Calculated properties

compound & space group & theory & result \\
\hline
rhombohedral CdVF$_6$ & No. 148 & r2SCAN+U & calculated direct gap E$_g$^dir 1.42 eV \\
KNi4Be2As2 & P4/mmm & PET-MAD, harmonic, on a structure that the potential relaxed and DFT didn't & lowest zone-center optical phonon frequency (MLIP, imaginary shown as negative) 103 cm⁻¹; highest Γ-point phonon frequency without LO-TO splitting (machine-learning potential) 492 cm⁻¹; lowest vibrational wavenumber among modes that double the unit cell (machine-learned force field, negative when imaginary) 31 cm⁻¹; frequency of the most unstable phonon mode with a machine-learned interatomic potential (negative, or 0 if all modes are stable) 0 cm⁻¹; phonon ω$_{max}$ (MLIP) 499 cm⁻¹; MLIP-predicted mean phonon wavenumber 239 cm⁻¹ \\
tetragonal YbLuGa$_4$Al$_2$ & No. 123 & r2SCAN meta-GGA & E$_f$ -0.5 eV/atom \\
hexagonal LiAlSn & No. 186 & DFT (PBE) & density 3.84 g cm⁻³; energy relative to competing phases 53 meV/atom; cohesive energy 2.91 eV/atom; D(E$_F$) 0.067 per eV per atom \\
rhombohedral InCr$_3$S$_6$ & No. 148 & r2SCAN meta-GGA & maximum local moment m$_{max}$ 2.77 Bohr magnetons; μ$_{0M}$ 0.00 T; FM stabilisation energy against the most favourable competing order -3 meV per magnetic atom \\
trigonal TmAgP$_2$Se$_6$ & No. 163 & r2SCAN+rVV10 & E$_f$ -0.7 eV/atom \\
cubic NbReTe & No. 216 & r2SCAN meta-GGA & net magnetization 0.0 Bohr magnetons per atom \\
hexagonal Fe$_3$AuB$_2$ & No. 191 & r2SCAN meta-GGA & E$_f$ 0.1 eV/atom \\
LaCu2BS4 & Ama2 & r2SCAN meta-GGA & density 4.69 g cm⁻³; cohesive energy 4.79 eV/atom \\
Na4Mn5O10 & C2/m & r2SCAN+U+rVV10 & net magnetization 0.0 Bohr magnetons per atom \\
orthorhombic ScOs$_2$Si$_2$ & No. 57 & r2SCAN meta-GGA & atomic volume 15 Å³/atom \\
orthorhombic Cs$_2$KMgCl$_5$ & No. 25 & r2SCAN+rVV10 & net magnetization 0.0 Bohr magnetons per atom \\